Calculated properties

Q: What does HSE06 give for Al2Te5 in C2/m?
A: The calculated minimum direct band gap is 1.85 eV, the calculated band gap including spin-orbit coupling is 1.39 eV and the calculated direct gap Eg,dir with spin-orbit coupling included is 1.59 eV.

Task: estimate the HSE06 result for Ca3Rh2(SeO3)6 in R-3c.
Answer: calculated minimum direct band gap 3.63 eV and calculated band gap including spin-orbit coupling 3.59 eV

Q: What does HSE06 give for Ce3LiNa3S8 in #166?
A: The calculated minimum direct band gap is 1.82 eV, the calculated band gap including spin-orbit coupling is 1.66 eV and the calculated direct gap Eg,dir with spin-orbit coupling included is 1.71 eV.

Task: estimate the HSE06 result for SbPoBr in P3m1.
Answer: calculated minimum direct band gap 0.65 eV and calculated band gap including spin-orbit coupling 0.00 eV

Q: What does r2SCAN+rVV10 give for ErI2Br in #12 (remark: 4f levels left out)?
A: The calculated minimum direct band gap is 3.20 eV, the calculated band gap including spin-orbit coupling is 3.02 eV and the calculated direct gap Eg,dir with spin-orbit coupling included is 3.06 eV.

Task: estimate the r2SCAN result for Zn2Ti2SnO7 in Cmc21.
Answer: calculated minimum direct band gap 2.94 eV and calculated band gap including spin-orbit coupling 2.84 eV

Task: estimate the r2SCAN+U result for Ca3Fe7Si6O24 in P1.
Answer: calculated minimum direct band gap 1.76 eV

Task: estimate the HSE06 result for GaAgSiSe4 in #82.
Answer: calculated minimum direct band gap 2.87 eV and calculated band gap including spin-orbit coupling 2.64 eV
When GaAgSiSe4 (orthorhombic) is measured, the band gap is 2.63 eV.

Task: estimate the HSE06 result for ZnCr2SnO6 in R3.
Answer: calculated minimum direct band gap 4.14 eV and calculated band gap including spin-orbit coupling 3.97 eV

Q: What does HSE06 give for HfNb3P6O24 in #146?
A: The calculated minimum direct band gap is 0.90 eV.

Task: estimate the HSE06 result for MgLi2SiS4 in #31.
Answer: calculated minimum direct band gap 4.49 eV and calculated band gap including spin-orbit coupling 4.49 eV

Task: estimate the r2SCAN result for BaLaCuS3 in Pnma.
Answer: calculated minimum direct band gap 1.59 eV

Task: estimate the HSE06 result for monoclinic barium magnesium disilicate.
Answer: calculated minimum direct band gap 6.40 eV and calculated band gap including spin-orbit coupling 6.25 eV
Experiment gives Ba2MgSi2O7 (phase not stated) a band gap of 7.44 eV (approximate, host of Eu-doped phosphor, photoluminescence excitation).

Q: What does HSE06 give for Cr3Ti4(PO4)6 in P-1?
A: The calculated minimum direct band gap is 2.72 eV.

Q: What does HSE06 give for SrNH in Pnma?
A: The calculated minimum direct band gap is 3.19 eV and the calculated band gap including spin-orbit coupling is 3.17 eV.

Task: estimate the r2SCAN result for PbCs2F8 in #12.
Answer: calculated minimum direct band gap 3.13 eV and calculated band gap including spin-orbit coupling 3.12 eV

Q: What does HSE06 give for Ag2CeSrF8 in #47?
A: The calculated minimum direct band gap is 1.67 eV, the calculated band gap including spin-orbit coupling is 1.51 eV and the calculated direct gap Eg,dir with spin-orbit coupling included is 1.51 eV.

Q: What does HSE06 give for Al2CdGeO6 in #15?
A: The calculated minimum direct band gap is 4.05 eV and the calculated band gap including spin-orbit coupling is 4.05 eV.

Q: What does HSE06 give for CaSr2AsCl3 in #123?
A: The calculated minimum direct band gap is 2.39 eV and the calculated band gap including spin-orbit coupling is 2.33 eV.

Q: What does HSE06 give for CuGeF6 in #2?
A: The calculated minimum direct band gap is 4.84 eV.

Q: What does r2SCAN give for DyHoTm2N4 in P2/m (remark: 4f levels left out)?
A: The calculated minimum direct band gap is 0.44 eV.

Task: estimate the HSE06 result for C10H8BrNO2 in P-1.
Answer: calculated minimum direct band gap 3.78 eV and calculated band gap including spin-orbit coupling 3.78 eV

Task: estimate the HSE06 result for PbBe2P2O8 in #14.
Answer: calculated minimum direct band gap 6.26 eV, calculated band gap including spin-orbit coupling 5.55 eV and calculated direct gap Eg,dir with spin-orbit coupling included 5.62 eV

Q: What does HSE06 give for CoMn4O8 in C2/m?
A: The calculated minimum direct band gap is 1.89 eV.